HSE06 hybrid DFT run on O_As substitutional at a three-Ga-backed As dangling-bond site near the HfO2/GaAs(110) interface, 1.1 Å inside GaAs from its lower (110) interface with HfO2 (interface 2) (remark: one site in one model; includes a wider rearrangement of the stack; not checked against measurements) finished: passivation reaction energy (negative if exothermic) exchanging atoms with O2 molecules and grey As (Fermi level at mid-gap of GaAs) = -2.26 eV